DFT results

Formula  System  Theory  Remark  Result
indium zinc oxide (amorphous, 2 In per 1 Zn)  In atom (bonded to 6 O at 2.07 to 2.38 Å) (the lower in coupling of 2 such), defect-free, melt-quenched sample 7  r2SCAN  such values missed their lab check, which had only other elements; a learned potential made the glass  indium-115 quadrupolar coupling C_Q -233 MHz; quadrupolar asymmetry 0.21
amorphous In-Ga oxide (In:Ga = 2:1)  In atom (bonded to 5 O; 3.95 Å from the defect) at interstitial H (charge +1; as a hydroxyl; nearest metals In at 2.4 Å, In at 2.4 Å, In at 2.7 Å, Ga at 2.7 Å and Ga at 2.9 Å)  LAK on r2SCAN geometries  such values missed their lab check, which had only other elements; a learned potential made the glass; the sign means little, as η is near 1  indium-115 quadrupolar coupling C_Q 191 MHz
indium zinc oxide (amorphous, 5 In per 1 Zn)  In atom (neighbours O at 2.09, 2.10, 2.14, 2.18 and 2.24 Å; nearest metal In at 3.17 Å; 2.1 Å from the defect) at an O vacancy (charge +2; the missing O was bonded to 4 In; nearest metals In at 2.1 Å, In at 2.4 Å, In at 2.6 Å, In at 3.1 Å and In at 3.1 Å)  r2SCAN  such values missed their lab check, which had only other elements; a learned potential made the glass  indium-115 quadrupolar coupling C_Q 163 MHz; quadrupolar asymmetry 0.50
indium gallium oxide (amorphous, 3 In per 1 Ga)  In atom (bonded to 5 O; 2.82 Å from the defect) at interstitial H (charge -1; as H on metal; nearest metals In at 1.8 Å, In at 2.1 Å, In at 2.3 Å, In at 2.8 Å and In at 3.5 Å)  r2SCAN  such values missed their lab check, which had only other elements; a learned potential made the glass; usually not the lowest form at this charge  indium-115 quadrupolar coupling C_Q -164 MHz; quadrupolar asymmetry 0.27